Calculated properties

Compound  Case  Functional  Remark  Intrinsic-atomic-orbital (IAO) charge of Si (ground state) [e]
amorphous Hf0.5Zr0.5O2 film on amorphous SiO2  Si atom (bonded to 4 O at 1.58 to 1.70 Å; 2.3 Å from the defect's centre; 0.9 Å into the amorphous SiO2 from the interface) at interstitial H (charge +1; 1.7 Å into the amorphous SiO2 from the interface) in a stack  HSE06  one small model of the interface  1.79
HfO2/SiO2 on strained Si0.75Ge0.25(001) with the in-plane lattice constant of Si  Si atom (bonded to 1 O at 1.62 Å, 1 F at 1.78 Å, 1 Si at 2.35 Å and 1 Ge at 2.44 Å; bonded to the added F; 0.3 Å into the Si0.75Ge0.25 from the Si0.75Ge0.25/SiO2 interface at the channel's upper face) at an O vacancy with added F (charge +1; at the Si0.75Ge0.25/SiO2 interface at the channel's upper face) in a stack  HSE06  one small model of the interface; the alloy is an ordered stand-in  1.03
SiO2 on Si0.75Ge0.25(110) pseudomorphic to Si  Si atom (bonded to 1 P at 2.34 Å, 2 Si at 2.35 to 2.36 Å and 1 Ge at 2.45 Å; bonded to the added P; 0.8 Å into the Si0.75Ge0.25 from the interface) at a Si dangling bond (backed by two O and one Si) with P in place of the Si (charge 0; 1.5 Å into the amorphous SiO2 from the interface) in a stack  HSE06  one small model of the interface  -0.11
pseudomorphic Si/Si0.75Ge0.25(001)  Si atom (bonded to 1 H at 1.60 Å and 3 Si at 2.34 to 2.35 Å; bonded to the added H; 0.4 Å into the Si from the interface) at interstitial H (charge +1; 1.3 Å into the Si from the interface) in a stack  HSE06  one small model of the interface  0.23